Cs2AgRhF6 [Fm-3m], (1 1 0) surface plane, 9.3 Å thick film; r2SCAN; IP 5.40 eV
SrBeAsH [P3m1], (11-20) surface plane, 4.0 Å thick film; PBEsol; IP 4.23 eV
tristrontium dibismuthide (Sr3Bi2) [P-3m1], (11-20) surface plane, 5.6 Å thick film; PBEsol; IP 3.23 eV
Ag2S3 [Fdd2], (100) surface, 6.0 Å film; LDA; IP 5.73 eV
strontium nitride fluoride (Sr2NF) [Fd-3m], (0 0 1) surface plane, 5.3 Å thick film; PBEsol; IP 2.33 eV
Bi2S2Te [R3m], freestanding sheet, N = 2 layers; rev-vdW-DF2 (remark: doubtful); IP 6.50 eV
laurionite-type SrHOI, (0 1 0) surface plane, 8.4 Å thick film; r2SCAN+D3(BJ); IP 5.52 eV
Mg2NF [I41/amd], (001) surface, 10.0 Å film; HSE06; IP 4.71 eV
PbSnSSe [Cm], (0 1 0) surface plane, 6.3 Å thick film; PBEsol; IP 4.75 eV
scandium oxide bromide (ScOBr), zirconium replacing scandium in a sheet, 1 of 8 replaced; HSE06 (remark: doubtful); IP 4.45 eV
magnesium zirconium trioxide (MgZrO3) [R-3], (10-11) surface plane, 8.8 Å thick film; r2SCAN+D3(BJ)-ATM; IP 6.58 eV
FrK2H3 [P-3m1], (11-20) surface plane, 6.2 Å thick film; mTASK; IP 3.47 eV
BaO6Br2 [C2/c], (110) surface, 12.3 Å film; optPBE-vdW; IP 6.89 eV
CdCl2 [R-3m], sheet, 2 layers; LDA; IP 7.91 eV
Al2SiS [I-42d], (1 1 0) surface plane, 15.7 Å thick film; r2SCAN; IP 5.27 eV
NaBeP [P-6m2], (11-20) surface plane, 3.7 Å thick film; PBEsol; IP 3.47 eV